GGA-PBEsol run on Co2Ni2AsP3 in Pmm2 finished: average distance between P and its 6 nearest neighbours = 2.305 Å